Calculated properties

Task: estimate the PBEsol result for monoclinic ordered Sr0.75Ca0.25Ag2 (Cm).
Answer: theoretical band gap 0.00 eV